{"formula": "GaN:Hf (P63mc, [Hf] = 2.7×10²¹ cm⁻³, 6.25% of Ga sites)", "case": "ordered neutral dopants, r2SCAN lattice parameters of the pristine host, site symmetry 3m", "xc": "DFT-r2SCAN", "remark": "not checked against measurements", "interatomic distance from Hf averaged over its first nearest neighbors (1NN) [Å]": 2.021, "shortest distance from Hf to an atom in its first coordination shell [Å]": 2.019, "d_max(Hf–NN) [Å]": 2.027, "Hf displacement from the substitutional site [Å]": 0.02, "avg. NN bond length of the replaced host atom (undoped) [Å]": 1.948}